Q: What does ωB97M-V//ωB97X-D3(BJ) give for gaseous Mn(NH2)(CO)3 (name: amidotricarbonylmanganese) (remark: not checked against measurements; the double hybrid and the other functionals disagree)?
A: The adiabatic electron affinity is 1.42 eV and the first VDE of the corresponding monoanion is 1.79 eV.

Task: estimate the ωB97M-V//ωB97X-D3(BJ) result for gaseous MnH(CO)4 (name: tetracarbonylhydridomanganese) (remark: not checked against measurements; unsure, as CCSD(T) disagrees).
Answer: adiabatic electron affinity 1.95 eV

Task: estimate the ωB97M-V//ωB97X-D3(BJ) result for gaseous YCl(OtBu) (name: (tert-butoxo)chloroyttrium) (remark: not checked against measurements).
Answer: adiabatic electron affinity 1.15 eV

Task: estimate the CCSD(T)//ωB97X-D3(BJ) result for gaseous MoO2 (name: molybdenum dioxide).
Answer: adiabatic electron affinity 2.07 eV